First-principles data

[r2SCAN meta-GGA] In3Al2PAs4 (Cm): lattice constant a = 7.208 Å, lattice constant b = 4.162 Å, lattice constant c = 17.24 Å
[r2SCAN meta-GGA] V3Cr (Fm-3m), Zr substituting for V (next to 4 Cr and 4 V), 1 in 24: lattice constant a = 5.916 Å, mean distance from the doped site to its 8 nearest neighbours = 2.655 Å, change in volume per atom = 2.031 %
[DFT (PBEsol)] Cd2AsP3 (C2): lattice constant a = 9.024 Å, lattice constant b = 7.592 Å, lattice constant c = 4.485 Å
[DFT (PBEsol)] MAX-phase Ti2GaC, Cd_Ga, 1 in every 8 substituted: lattice constant a = 3.048 Å, lattice constant c = 13.44 Å, mean distance from the doped site to its 12 nearest neighbours = 2.964 Å, change in volume per atom = 1.275 %
[r2SCAN meta-GGA] Sb4Se3Te3 (P-1): lattice constant a = 4.176 Å, lattice constant b = 7.231 Å, lattice constant c = 10.61 Å
[DFT (PBE)] CsCl-type FeRh: lattice constant a = 3.008 Å, density = 9.682 g/cm³, mean distance to the nearest neighbour = 2.605 Å, shortest distance between two atoms = 2.605 Å; vs measured: a = 2.997 Å (CsCl, ferromagnetic phase, above about 350 K)
[DFT (PBE)] TlAlPAs (Pmm2), Se substituting for P, 1 in 8: lattice constant a = 4.141 Å, lattice constant b = 4.213 Å, lattice constant c = 6.016 Å, mean distance from the doped site to its 4 nearest neighbours = 2.722 Å, change in volume per atom = 1.824 %
[DFT (PBEsol)] SiS2, sheet: lattice constant a = 3.344 Å, height between the outermost atoms = 2.706 Å
[DFT (PBEsol)] FeCoPtNi (Pm): lattice constant a = 6.995 Å, lattice constant b = 2.613 Å, lattice constant c = 8.569 Å, density = 12.84 g/cm³, mean distance to the nearest neighbour = 2.486 Å, β of the conventional cell = 114.0 °
[r2SCAN meta-GGA] cadmium zinc oxide (CdZnO2) (P3m1), N_O (site 2 of 8), 12.5% N doping: lattice constant a = 3.373 Å, lattice constant c = 22.81 Å, mean distance from the doped site to its 4 nearest neighbours = 2.020 Å, change in volume per atom = -0.166 %
[DFT-LDA] Ga2AlP2As (P3m1), Sn_P (next to 1 Al and 3 Ga), 25% Sn doping: lattice constant a = 3.898 Å, lattice constant c = 9.909 Å, mean distance from the doped site to its 4 nearest neighbours = 2.625 Å, change in volume per atom = 5.617 %
[DFT (PBE)] TiGe2O6 (C2): lattice constant a = 9.664 Å, lattice constant b = 5.107 Å, lattice constant c = 5.876 Å, density = 3.312 g/cm³, mean distance to the nearest neighbour = 1.767 Å, β of the conventional cell = 91.53 °